Simulation summary

According to r2SCAN+rVV10, a surface Ir atom (bonded to H and 9 Ir; level with the adsorbate-free surface's top heavy atom; one of 3 alike) beside the adsorbed product of the step SiHMe3 → SiMe3* + H* on uncovered (111) face of iridium (coverage 0.98 per nm²) (remark: the product may have lower forms) has an internuclear distance of the iridium-hydrogen bond of 1.90 Å, a length of the shortest iridium–iridium bond of 2.67 Å and a longest Ir-Ir bond distance of 2.78 Å.